First-principles data

When HfNbTa<sub>2</sub>O<sub>8</sub> [Pmmm] is calculated with SevenNet-0 (machine-learned potential) (remark: doubtful: the cell and its end members may not have kept one structure), the energy of mixing from Nb3HfO8 and Ta3HfO8 in the Pmmm structure is -16.40 meV/atom.